Simulation summary

With r²SCAN+rVV10, we obtain for GaEt3 adsorbed on bare Mo(110) (non-dissociative adsorption, θ = 0.89 nm⁻²) (remark: at best metastable, as a reacted form is lower in r2SCAN+rVV10) a shortest Ga_ads–Mo_surf bond distance of 2.69 angstrom, a shortest C_ads–Mo_surf bond distance of 2.60 angstrom, a shortest H_ads–Mo_surf bond distance of 2.08 angstrom, a largest change in Ga–C bond distance upon adsorption of 0.065 angstrom and a largest change in C–H bond distance upon adsorption of 0.045 angstrom.